DFT results

With PBE, we obtain for Bi substituting for Mo in a sheet of WMoTe4 (1 in 6) a lattice parameter a of 3.534 Å, a cell parameter along the b axis of 6.455 Å, a thickness t measured between outermost atomic centres of 4.207 Å, an avg. dopant–NN distance (8 neighbors) of 3.155 Å and a relative change in area per atom of 3.128 %.
Calculations on CeRu2Si2 [I4/mmm] with PBE (remark: doubtful: it includes the strain energy of another functional's geometry) yield a formation energy from the elements of -0.85 eV per atom.
Calculations on an AgInS2(010) slab [Pna21] (8.2 Å thick layer) with PW91 yield a valence band maximum below the vacuum level of 5.92 eV.
With LDA, we obtain for Rb5H4Cl [I4/mmm] (remark: doubtful: it includes the strain energy of another functional's geometry) a formation energy from the elements of -0.55 eV per atom.
With PBE+D3(BJ), we obtain for a 2D sheet of S2Se4Sn3 [C2/m] (2L) a directionally averaged hole effective mass (harmonic mean) of 0.348 m_e.
With LDA, we obtain for a Mg3SSe2(10-10) slab [P-3m1] (9.8 Å thick layer) a valence band maximum below the vacuum level of 4.48 eV.
With PBEsol, we obtain for neutral tin on the indium site (SnIn) in InNb6Sn [Pm-3] (calculated in a cell of 32 atoms) a mean outward displacement of first-shell atoms from the defect site of -0.007 Å and a maximum host-atom displacement of 0.009 Å.
Calculations on zinc-blende CdSe [F-43m] with PBEsol yield a calculated VBM–CBM gap of 0.47 eV. In experiments on it, the band gap is 1.67 eV (zincblende).
Calculations on Hf5Mo2N4Ti [C2] with PBEsol yield a formation energy from the elements of -1.14 eV per atom.
With WC, we obtain for a LaO3Y(10-10) slab [R32] (6.9 Å thick layer) a calculated VBM–CBM gap of 3.20 eV.
Calculations on an ordered Hf0.5Zr0.5N(11-20) slab [P-6m2] (7.9 Å thick layer) with revPBE yield a calculated VBM–CBM gap of 0.00 eV.
With LAK, we obtain for ordered Ta0.5Nb0.5N [Cm] a D(E) averaged from about 0.4 eV below to about 0.4 eV above E_F of 0.050 states/eV per atom.
Calculations on BCu2GaSe4 [I-4] with MACE-MPA-0 (machine-learned potential) (remark: without LO-TO splitting) yield a highest optical phonon frequency at Γ of 470 1/cm.
Calculations on a fluorine-on-oxygen substitution (FO) (next to 2 Al) in AlNbO6Pb2 [P4/mmm] (16.7% F doping) with rSCAN (remark: doubtful: the moment doesn't fit the electron count, so bands are partly filled on this k-mesh) yield a calculated widest band gap in the vicinity of the Fermi level of 2.059 eV and a calculated gap between the highest occupied and lowest unoccupied levels of 0.000 eV.
With PBE, we obtain for the (110) surface of TiMoSi4 [F222] (8.2 Å film) a mean nearest-neighbour distance of 2.495 Å, a film thickness t from the outermost nuclear positions of 7.345 Å and a smallest interatomic separation of 2.429 Å.
Calculations on a gallium-on-silicon substitution (GaSi) (3-fold site) in CGeSi2 [R3m] (substituted fraction x = 1/14) with PBEsol (remark: doubtful) yield a D(E) averaged from about 0.4 eV below to about 0.4 eV above E_F of 0.202 states/eV per atom.
With r2SCAN, we obtain for In3N4Y [P21/m] a mean In–neighbor distance (6 nearest neighbors) of 2.352 Å.
With PBE, we obtain for a tantalum-on-titanium substitution (TaTi) (site 1 of 2) in As3Co4SbTi4 [P-43m] (substituted fraction x = 1/8) a ΔE_sub of 1.56 eV.
With vdW-DF-C09, we obtain for an Al4CuRu(100) slab [I422] (5.9 Å thick layer) a work function of 4.12 eV.
Calculations on Al2Sc3N5 [Immm] with PBEsol yield a formation energy from the elements of -1.73 eV per atom.
With PET-OMat-S (machine-learned potential), we obtain for AlAsGa2Sb2 [P3m1] a formation energy from the elements of -0.19 eV per atom.
Calculations on an aluminum-on-silicon substitution (AlSi) in Si2Sr [P4132] (substituted fraction x = 1/16) with PET-MAD-S 1.6 (machine-learned potential) yield a ΔE_sub of 0.09 eV.
Calculations on Li2MnFeV2O8 [C2/m] with MACE-MPA-0 (machine-learned potential) yield a shear modulus (VRH average) of 38.09 GPa, a Hill-averaged Young's modulus of 100.1 GPa, a highest phonon frequency at q = 0 for the cell used in the calculation of 839.0 1/cm, a mixing energy relative to LiMnVO4 and LiFeVO4 in the Cmcm structure of 0.746 meV per atom, an isotropic Poisson ratio (VRH) of 0.314 and a speed of sound (longitudinal, polycrystalline) of 6.310 km/s.
With PBE, we obtain for neutral calcium on the strontium site (CaSr) in CaO3Sr2 [P-3m1] (biaxial ε_∥ = -2.4% in (0001) ({111} in cubic indices), 24 atoms/cell, μ_i from the pure elements) a formation enthalpy of -0.46 eV.